DFT results

ωB97M-V//ωB97X-D3(BJ) run on gas-phase dissociation ZnMe(CH2Ph)⁻ → ZnMe⁻ + CH2Ph (remark: not checked against measurements; the ion is at best metastable) finished: dissociation energy D_0 = 1.60 eV